Simulation summary

formula	space group	case	functional	remark	dipole moment per step-edge period μ_step (positive for a work function decrease) [D]
cubic TiN	No. 225	close-packed A-type step (square microfacet) on the Ti-terminated (111) surface, stepped (223) surface, 12.0 Å terraces separated by unreconstructed monolayer-high steps, edge termination favored by PBEsol at the middle of the chemical potential range, least coordinated site N with 3 neighbors, 1.3 N atoms per period above the bulk-plus-terrace count	LDA on rescaled PBEsol geometries	such dipoles came out smaller than the few measured ones	0.289